Crystal, Space group, Case, Method, Remark, Result
1L MoS2 covered by amorphous HfO2, -, O atom (bonded to 3 Hf at 1.97 to 2.20 Å; 2.1 Å from the defect's centre; 3.3 Å into the amorphous HfO2 from the interface) at an O vacancy (charge 0; 4.2 Å into the amorphous HfO2 from the interface) in a stack, PBEsol ΔSCF on HSE06+D3(BJ) geometries, atoms' shifts narrowly missed their lab check; one small model of the interface, O 1s chemical shift relative to the same atom in the absence of the defect 0.37 eV; initial-state contribution to the O 1s core-level shift relative to the same atom without the defect 0.48 eV; final-state component of the O 1s CLS vs. the same atom in the defect-free cell -0.11 eV
amorphous HfO2 on amorphous InGaZn4O7, -, "O atom (bonded to 1 Ga at 1.84 Å, 1 Zn at 1.99 Å and 1 In at 2.15 Å; 2.0 Å from the defect's centre; 1.9 Å into the amorphous InGaZn4O7 from the interface) at a Zn vacancy with added H (charge -1; 1.4 Å into the amorphous InGaZn4O7 from the interface) in a stack", PBEsol ΔSCF on HSE06 geometries, atoms' shifts narrowly missed their lab check; one small model of the interface; includes a wider rearrangement of the stack; the passivant doesn't stay bonded at the defect, O 1s chemical shift relative to the same atom in the absence of the defect 0.22 eV; initial-state contribution to the O 1s core-level shift relative to the same atom without the defect 0.05 eV; final-state component of the O 1s CLS vs. the same atom in the defect-free cell 0.17 eV
"hydroxylated hexagonal La2O3(0001), with 10.0 OH per nm²", -, "surface O atom (bonded to 2 H and La; donating an H bond to O; 0.7 Å above the adsorbate-free surface's top heavy atom) beside reacted SiHCl3 (split into Cl2HSi (on O) and Cl (on La)), coverage 0.83 per nm²", PBEsol ΔSCF on r2SCAN+rVV10 geometries, "its lab check passed, but had no case like this; one of several forms of this termination; the surface is metastable, as it has a lower form; the substrate's O line converged slowly; other products may be lower; a little less sure, as it converged slowly", O 1s BE shift from the substrate signal 3.71 eV
amorphous indium gallium zinc oxide with an atomic ratio of In:Ga:Zn = 3:2:1, -, "O atom (of a hydroxyl; neighbours Zn at 1.93 Å (which has 4 O), Zn at 1.94 Å (4 O); H at 0.983 Å; 0.98 Å from the defect) at interstitial H (charge +1; as a hydroxyl; nearest metals Zn at 2.4 Å, Ga at 2.5 Å, Zn at 2.5 Å, In at 2.9 Å and In at 3.1 Å)", HSE06 ΔSCF on r2SCAN geometries, "a learned potential made the glass; without the cell's charged background, about 0.2 eV higher per unit of positive charge", O 1s core-level shift (CLS) from the mean O binding energy in the pristine film 0.73 eV
interface model of orthorhombic Hf0.5Zr0.5O2(100) on a-Al2O3, -, "O atom (bonded to 2 Al at 1.85 to 1.94 Å, 1 Hf at 2.32 Å and 1 Zr at 2.34 Å; 2.4 Å from the defect's centre; 0.3 Å into the amorphous Al2O3 from the interface) at an O vacancy (charge -1; spin moment 1 μB; at the interface) in a stack", r2SCAN ΔSCF on HSE06 geometries, atoms' shifts narrowly missed their lab check; one small model of the interface; the alloy is an ordered stand-in; the mean of any spin-split line; includes this model's interface dipole, O 1s BE shift with respect to the mean line of pristine o-Hf0.5Zr0.5O2 0.06 eV
"bare θ-TaN(0001), ending in Ta", -, "O atom (bonded to 3 Ta of the surface; one of 2 alike) of reacted MoO2Cl2 (split into ClMo (on Ta), 2 × O (on Ta) and Cl (on Ta)), at a coverage of 1.12/nm²", PBEsol ΔSCF on r2SCAN+rVV10 geometries, "not checked against measurements; the surface is metastable, as it has a lower form; other products may be lower", O 1s binding energy shift relative to O bonded to Mo in gas-phase MoO2Cl2 (work function of the adsorbate-free surface added) -2.63 eV
amorphous Ga2O3, -, "random atom, defect-free", LAK ΔSCF on r2SCAN geometries, not checked against measurements; a learned potential made the glass, "average O 1s chemical shift for oxygen bonded to 4 Ga (5 sites, relative to the mean oxygen binding energy in the defect-free film) -0.05 eV"
amorphous SiO2 capped with amorphous Al2O3, -, O atom (bonded to 3 Al at 1.78 to 1.84 Å; 2.5 Å from the defect's centre; 5.3 Å into the amorphous Al2O3 from the interface) at an O vacancy (charge 0; 5.2 Å into the amorphous Al2O3 from the interface) in a stack, r2SCAN ΔSCF on HSE06 geometries, atoms' shifts narrowly missed their lab check; one small model of the interface, O 1s CLS vs. mean BE inside defect-free a-Al2O3 -0.17 eV
bare C54-TiSi2(001), -, "O atom (bonded to C; one of 2 alike) of intact adsorbed dicobalt hexacarbonyl tert-butylacetylene, coverage 0.64 per nm²", RPBE ΔSCF on r2SCAN+rVV10 geometries, "not checked against measurements; the thin slab distorts; the surface is metastable, as it has a lower form; partly dissociated, with a bond stretched by over 18%; a charge-transfer final state, so the main line may lie higher", "ΔE_B(O 1s) + Φ(adsorbate-free surface), relative to gaseous Co2(CO)6(HC≡CtBu), O bonded to C -2.92 eV"
amorphous HfO2 on amorphous SiO2, -, O atom (bonded to 1 H at 0.99 Å and 2 Hf at 2.19 Å; bonded to the added H; 6.0 Å into the amorphous HfO2 from the other interface) at interstitial H (charge +1; 5.8 Å into the amorphous HfO2 from the interface) in a stack, PBEsol ΔSCF on HSE06 geometries, atoms' shifts narrowly missed their lab check; one small model of the interface, O 1s chemical shift relative to the same atom in the absence of the defect 1.17 eV; initial-state contribution to the O 1s core-level shift relative to the same atom without the defect 0.59 eV; final-state component of the O 1s CLS vs. the same atom in the defect-free cell 0.58 eV
amorphous indium gallium zinc oxide with an atomic ratio of In:Ga:Zn = 2:1:1, -, "O atom (of a hydroxyl; neighbours Ga at 1.87 Å (which has 4 O), In at 2.17 Å (6 O); H at 0.983 Å; 0.98 Å from the defect) at interstitial H (charge +1; as a hydroxyl; nearest metals Ga at 2.3 Å, In at 2.6 Å, In at 2.8 Å, Ga at 3.1 Å and In at 3.2 Å)", r2SCAN ΔSCF, "a learned potential made the glass; includes a lasting rearrangement of the glass; without the cell's charged background, about 0.2 eV higher per unit of positive charge", O 1s core-level shift (CLS) from the mean O binding energy in the pristine film 1.61 eV
monoclinic HfO2, P21/c, "Ag on Hf's site, charge +1, atom: O with 3 Hf at 2.06 to 2.12 Å, 2.8 Å from the defect", r2SCAN ΔSCF, such values missed their lab check, ΔE_B(O 1s) relative to the same site in the perfect lattice -0.51 eV; O 1s BE shift referenced to the mean over O sites in the pristine host -0.27 eV; initial-state O 1s binding-energy shift with respect to the corresponding site in the pristine crystal -0.45 eV; final-state term of the O 1s CLS (referenced to the equivalent site in the defect-free bulk) -0.06 eV
amorphous oxide of Ga and Zn in the atomic ratio 2:1, -, "O atom (neighbours Ga at 1.91 Å (which has 3 O), Zn at 1.94 Å (4 O), Zn at 2.11 Å (4 O), Zn at 2.13 Å (4 O); 2.37 Å from the defect) at an O vacancy (charge 0; the missing O was bonded to 2 Ga and 1 Zn; nearest metals Ga at 1.4 Å, Ga at 1.5 Å, Zn at 2.1 Å, Zn at 3.1 Å and Ga at 3.1 Å)", LAK ΔSCF on r2SCAN geometries, not checked against measurements; a learned potential made the glass, O 1s core-level shift (CLS) from the mean O binding energy in the pristine film -0.12 eV
amorphous InGaZnO4 (cooled at 3 K/ps), -, hydroxyl's O at interstitial H (charge -1; with two electrons trapped on metals), LAK ΔSCF on r2SCAN geometries, "a learned potential made the glass; without the cell's charged background, about 0.2 eV higher per unit of positive charge; some sites may ionize in a larger cell; some sites aren't minima in HSE06; most sites include a lasting rearrangement of the glass; most sites are probably less stable than at charge +1", "ΔE_B(O 1s) relative to the O average in the defect-free film (mean of 33 sites) 1.18 eV; lowest O 1s core-level shift among 33 sites, relative to the mean O 1s binding energy of the defect-free film 0.09 eV; highest O 1s core-level shift among 33 sites, relative to the mean O 1s binding energy of the defect-free film 2.28 eV; O 1s core-level binding energy shift relative to the O average in the defect-free film, averaged over the 4 sites bonded to 1 Ga and 1 Zn 1.35 eV; O 1s core-level binding energy shift relative to the O average in the defect-free film, averaged over the 4 sites bonded to 2 In and 1 Zn 1.51 eV"
1L WS2 covered by amorphous HfO2, -, O atom (bonded to 2 Hf at 1.91 to 1.97 Å with an angle of 122°; 2.3 Å from the defect's centre; 1.2 Å into the amorphous HfO2 from the interface) at an O vacancy (charge +2; 3.2 Å into the amorphous HfO2 from the interface) in a stack, HSE06 ΔSCF on HSE06+D3(BJ) geometries, atoms' shifts narrowly missed their lab check; one small model of the interface, O 1s CLS vs. mean BE inside defect-free a-HfO2 -0.01 eV
amorphous In-Zn oxide (In:Zn = 1:2), -, "O atom (neighbours Zn at 1.89 Å (which has 4 O), Zn at 1.90 Å (4 O), In at 2.19 Å (5 O); 3.12 Å from the defect) at an O vacancy (charge 0; the missing O was bonded to 2 In and 2 Zn; nearest metals Zn at 1.5 Å, Zn at 1.6 Å, In at 2.3 Å, In at 2.6 Å and Zn at 2.9 Å)", HSE06 ΔSCF on r2SCAN geometries, not checked against measurements; a learned potential made the glass, O 1s core-level shift (CLS) from the mean O binding energy in the pristine film -0.04 eV
amorphous indium gallium zinc oxide with an atomic ratio of In:Ga:Zn = 2:3:1, -, "O atom (neighbours Ga at 1.82 Å (which has 4 O), Ga at 1.87 Å (4 O), Ga at 2.00 Å (4 O); 2.47 Å from the defect) at an O vacancy holding one H (charge -1; as H on metal; the missing O was bonded to 1 In, 2 Ga and 1 Zn; nearest metals In at 1.6 Å, Ga at 2.0 Å, Ga at 2.1 Å, Zn at 2.7 Å and Ga at 3.5 Å)", LAK ΔSCF on r2SCAN geometries, "not checked against measurements; a learned potential made the glass; it may ionize in a larger cell; metals trap two of the electrons, and in HSE06 such forms are almost never as stable as charge +1; without the cell's charged background, about 0.2 eV higher per unit of positive charge", O 1s core-level shift (CLS) from the mean O binding energy in the pristine film 0.36 eV
amorphous HfO2 on amorphous InGa3Zn2O8, -, O atom (bonded to 1 H at 1.00 Å and 3 Ga at 1.97 to 2.20 Å; bonded to the added H; 3.2 Å into the amorphous InGa3Zn2O8 from the interface) at Ti on Ga's site with added H (charge +2; 2.7 Å into the amorphous InGa3Zn2O8 from the interface) in a stack, HSE06 ΔSCF, atoms' shifts narrowly missed their lab check; one small model of the interface; includes a wider rearrangement of the stack, O 1s chemical shift relative to the same atom in the absence of the defect 1.18 eV
amorphous In-Ga-Zn oxide (In:Ga:Zn = 1:1:4), -, "O atom (neighbours Zn at 1.97 Å (which has 4 O), Zn at 2.00 Å (4 O), Zn at 2.05 Å (4 O), Zn at 2.16 Å (3 O); 2.59 Å from the defect) at an O vacancy with one H 2.1 Å away (charge -1; as H on metal; the missing O was bonded to 1 Ga and 2 Zn; the metals nearest to the vacant site are Ga at 1.5 Å, Zn at 1.6 Å, Zn at 1.9 Å, Ga at 3.3 Å and Zn at 3.4 Å)", r2SCAN ΔSCF, "not checked against measurements; a learned potential made the glass; it may ionize in a larger cell; metals trap two of the electrons, and in HSE06 such forms are almost never as stable as charge +1; without the cell's charged background, about 0.2 eV higher per unit of positive charge", O 1s core-level shift (CLS) from the mean O binding energy in the pristine film -0.53 eV
amorphous oxide of In and Zn in the atomic ratio 5:1, -, "O atom (neighbours In at 2.11 Å (which has 5 O), In at 2.16 Å (6 O), In at 2.31 Å (6 O), In at 2.36 Å (6 O)), defect-free, melt-quenched sample 3", HSE06 ΔSCF on r2SCAN geometries, not checked against measurements; a learned potential made the glass, O 1s core-level shift (CLS) from the mean O binding energy in the pristine film -0.08 eV
Mo(110)/m-HfO2(010)/Mo(110) (+5.6 O/nm²), -, O atom (bonded to 3 Hf at 2.04 to 2.13 Å; 2.6 Å from the defect's centre; 3.8 Å into the monoclinic HfO2(010) from the electrode's outer plane) at interstitial H (1.6 Å into the monoclinic HfO2(010) from the electrode's outer plane) in a stack, PBEsol ΔSCF on r2SCAN geometries, atoms' shifts narrowly missed their lab check; one small model of the interface; the shift's zero is unsure by a few tenths of an eV, ΔE_B(O 1s) with respect to the mean E_B 3 to 5.5 Å from the metal in monoclinic HfO2(010) without the defect -0.38 eV; initial-state contribution to the O 1s core-level shift relative to the average line 3 to 5.5 Å from the metal in defect-free monoclinic HfO2(010) -0.36 eV; final-state part of the O 1s CLS vs. the mean line in pristine m-HfO2(010) at 3–5.5 Å from the metal -0.02 eV
amorphous oxide of Ga and Zn in the atomic ratio 5:1, -, "O atom (neighbours Ga at 1.85 Å (which has 4 O), Ga at 1.91 Å (5 O), Ga at 2.00 Å (5 O)), defect-free, melt-quenched sample 4", LAK ΔSCF on r2SCAN geometries, not checked against measurements; a learned potential made the glass, O 1s core-level shift (CLS) from the mean O binding energy in the pristine film -0.25 eV
amorphous InGaZnO4 capped with amorphous Al2O3, -, O atom (bonded to 1 S at 1.62 Å and 2 Al at 1.81 to 1.95 Å; bonded to the added S; 3.8 Å into the amorphous Al2O3 from the interface) at an O vacancy with added S (charge +4; 5.3 Å into the amorphous Al2O3 from the interface) in a stack, HSE06 ΔSCF, atoms' shifts narrowly missed their lab check; one small model of the interface; includes a wider rearrangement of the stack; atoms move off their sites, O 1s CLS vs. mean BE inside defect-free a-Al2O3 3.55 eV
"chlorinated rutile TiO2(110), with 2.6 terminal Cl and 2.6 bridging Cl per nm²", -, "O atom (bonded to Ru, and to Ti of the surface; one of 2 alike) of intact adsorbed RuO4, at a coverage of 0.87/nm²", PBEsol ΔSCF on r2SCAN+rVV10 geometries, "not checked against measurements; less sure, as electrons probably drifted into a level that the hole pulls down", chemical shift ΔE_b of the oxygen 1s binding energy relative to oxygen bonded to ruthenium in RuO4 vapour -1.34 eV